Computed values

1. GaN₄PZn₂ (100) [I4̄, no. 82], 6.7 Å film: DFT-HSE06 (remark: doubtful: the cell's symmetry or starting geometry may have kept it from a lower structure) electron affinity χ 5.47 eV
2. Rb2NaRhF6 [Fm-3m], (110) surface, 6.0 Å film: N12 electron affinity χ 2.97 eV
3. 4H-silver iodide, 2D slab, 4 layers: DFT (LDA) electron affinity χ 4.41 eV
4. Ba₂H₆Os (111) [Fm3̄m, no. 225], 18.4 Å film: DFT-r2SCAN electron affinity χ 0.62 eV
5. CGe₆Si (112̄0) [R3m, no. 160], 7.6 Å film: DFT-HSE06 electron affinity χ 4.47 eV
6. CsF₅Rb₄ (010) [C2/m, no. 12], 8.0 Å film: DFT-r2SCAN electron affinity χ 0.38 eV
7. NaAcPb2S4 [I4/mmm], (100) surface, 14.8 Å film: DFT-HSE06 electron affinity χ 2.95 eV
8. MgSnGe2O6 [R3], sheet, 2 layers: r2SCAN+SOC (remark: doubtful) electron affinity χ 2.52 eV
9. BrLiO₂Po (001) [P2₁/m, no. 11], 7.2 Å film: SG4 electron affinity χ 3.91 eV
10. Ba₃CrN₃ (0001) [P6₃/m, no. 176], 10.8 Å film: DFT-PBEsol electron affinity χ 1.94 eV
11. Se₈Sn₃Zr [P2/m, no. 10], 2D slab, 2 layers: r2SCAN+D3(BJ)-ATM electron affinity χ 5.87 eV
12. AuLaO (101) [P4/nmm, no. 129], 7.0 Å film: AM05 electron affinity χ 2.74 eV